Compound; System; Method; Remark; C_Q(¹¹⁵In) [MHz]
In-Zn-O in the amorphous phase (In:Zn at. ratio 1:2); "In atom (bonded to 5 O and 1 H; to 5 O without the defect; 2.18 Å from the defect) at interstitial H (charge -1; as H on metal; nearest metals Zn at 1.6 Å, In at 2.2 Å, Zn at 2.4 Å, Zn at 3.1 Å and In at 3.3 Å)"; HSE06 on r2SCAN geometries; "such values missed their lab check, which had only other elements; a learned potential made the glass; usually not the lowest form at this charge"; 328
amorphous In-Ga-Zn oxide (In:Ga:Zn = 3:1:1); "In atom (bonded to 5 O; 2.95 Å from the defect) at interstitial H (charge -1; as a hydroxyl; nearest metals Zn at 2.5 Å, In at 2.6 Å, In at 2.6 Å, Ga at 2.6 Å and In at 2.9 Å)"; HSE06 on r2SCAN geometries; "such values missed their lab check, which had only other elements; a learned potential made the glass; metals trap two of the electrons, and in HSE06 such forms are almost never as stable as charge +1; includes a lasting rearrangement of the glass"; 160